First-principles data

tetragonal calcium lanthanum indium silicide Ca2LaInSi (I4mm, No. 107) / PET-MAD-S 1.6 (machine-learned potential) / atomic volume: 28.8 Å³ per atom
orthorhombic titanium nickel silicide TiNi2Si6 (Immm, No. 71), ε_biax = +2% in the (010) plane / PBEsol / atomic volume: 14.2 Å³ per atom